Simulation summary

- La3Ce in Pm-3m: DFT (PBEsol) ΔE_mix vs. Fm-3m Ce and Fm-3m La 82.61 meV per atom, electronic DOS in a window of about ±0.4 eV centered on the Fermi energy 2.697 states/eV per atom